First-principles data

Within r2SCAN ΔSCF on r2SCAN+rVV10 geometries, a Cl atom (bonded to W, and to 2 Mo of the surface) of intact adsorbed WCl5 on Mo(110) slab with a p(2×1) array of O adatoms in threefold-coordinated hollows (½ monolayer) (adsorbate coverage of 0.89 per nm²) (remark: not checked against measurements; partly dissociated, with a bond stretched by over 18%; at best metastable, as a reacted form is lower) is found to have a Cl 2p3/2 BE shift, initial-state part (adsorbate-free surface WF added, reference: Cl bonded to H in gas-phase HCl) of 0.63 eV.